r2SCAN meta-GGA run on InAlPAs (R3m, No. 160), +1% biaxial strain in the (0001) plane, other dimensions held finished: calculated energy band gap = 1.61 eV
HSE06 hybrid DFT run on ZnLaLuSiO6 (R3, No. 146) finished: calculated energy band gap = 6.20 eV
GGA-PBEsol run on Be3ZnSe3Te (Pm, No. 6) finished: electron band mass = 0.40 m_e
r2SCAN meta-GGA run on LaScP2 (R-3m, No. 166) finished: mean atomic volume = 23.1 Å^3/atom